formula & symmetry & theory & remark & ΔHf [eV per atom] \\
\hline
LiAgSi₂ & #187 & optPBE-vdW & - & 0.57 \\
SiC7 & Cm & AM05 & - & 0.42 \\
USbS & #129 & MACE-MPA-0 (machine-learned potential) & - & -0.89 \\
TaTiVZrS₈ & #10 & SOGGA11 & doubtful: it includes the strain energy of another functional's geometry & -1.12 \\
W₃TaSi₈ & #65 & GGA-PBEsol & - & -0.46 \\
ordered In₀.₅Al₀.₅S & #62 & PET-OMAD-S (machine-learned potential) & doubtful: it includes the strain energy of another functional's geometry & -0.73 \\
MnGeSe₄ & #12 & r²SCAN+rVV10 & - & -0.44 \\
MgGaB₄ & #191 & DFT-LDA & doubtful: it includes the strain energy of another functional's geometry & 0.08 \\
SbGaCl₆ & #148 & r²SCAN & - & -1.04 \\
Na₂BiFeO₄ & #10 & GGA-PBEsol & - & -1.34 \\
MoZrCN & #99 & optB88-vdW & - & -0.91 \\
ScHTeSe & #36 & DFT-LDA & doubtful: it includes the strain energy of another functional's geometry & -0.86 \\
MnZnF₄ & #2 & r²SCAN & not the ground state & -2.74 \\
KNi₂IO₆ & #146 & vdW-DF2 & not the ground state; doubtful: it includes the strain energy of another functional's geometry & -0.83 \\
Mg2VTaN4 & P2/m & GGA-PBEsol & - & -1.20 \\
W2MoPt & R-3m & MACE-MPA-0 (machine-learned potential) & - & 0.19 \\
CaPb₄Te₅ & #87 & HSE & - & -0.74 \\
CaMgPt₄ & #216 & r²SCAN-L & - & -0.75 \\
Pb₃CaO₄ & #65 & r²SCAN & - & -1.58 \\
Zr₂AgAuHg₄ & #38 & AM05 & doubtful: it includes the strain energy of another functional's geometry & -0.36 \\
VNb₂Pt₂S₁₀ & #164 & r²SCAN+D3(BJ) & - & -0.89 \\
HfTiV2Se2Te6 & P1 & r²SCAN+D3(BJ)-ATM & doubtful: it includes the strain energy of another functional's geometry & -0.76 \\
HfSn₂ & #181 & MACE-MPA-0 (machine-learned potential) & - & -0.26 \\
PbHOBr & #186 & HSE & doubtful: it includes the strain energy of another functional's geometry & -1.09 \\
Nb3AsS6 & P21/m & r²SCAN+D3(BJ) & doubtful: it includes the strain energy of another functional's geometry & -0.93 \\
Ba₂N₆BrF & #6 & GGA-PBEsol & - & -1.14 \\
LaMg5Ga2 & Immm & rMS-RPBEl & doubtful: it includes the strain energy of another functional's geometry & -0.26 \\
ordered SnPtS₃Te₀.₅Se₀.₅ & #1 & r²SCAN+D3(BJ) & - & -0.52 \\
C₁₂H₁₂F₁₂ & #2 & optPBE-vdW & doubtful: it includes the strain energy of another functional's geometry & -0.85 \\
Ge₆SnSe₈ & #148 & optB88-vdW & doubtful: it includes the strain energy of another functional's geometry & -0.22 \\
AgNa₂Cl₃ & #164 & PET-OMAD-S (machine-learned potential) & - & -1.36 \\
AuAsTe & #15 & optB88-vdW & doubtful: it includes the strain energy of another functional's geometry & -0.03 \\